DFT results

Compound & Symmetry & Functional & CBM effective mass [m_e] \\
\hline
Ba$_{4}$SiP$_{4}$ & P4$_{2}$/nmc & r2SCAN+rVV10 & 0.55 \\
Sm2Zr2O7 & Fd-3m & DFT (r2SCAN) & 0.82 \\
AgIO$_{2}$F$_{2}$ & Cmcm & r2SCAN+rVV10 & 1.20 \\
hafnium fluoride & P4$_{2}$/m & DFT (r2SCAN) & 2.70 \\
Ga$_{2}$InAgBr$_{8}$ & P$\bar{3}$ & r2SCAN+rVV10 & 0.43 \\
CdKRbH$_{4}$ & Cmcm & DFT (r2SCAN) & 0.56 \\
CrPbTlCl$_{6}$ & P312 & r2SCAN+U+rVV10 & 3.90 \\
zinc indium selenide & P$\bar{4}$2m & r2SCAN+rVV10 & 0.16 \\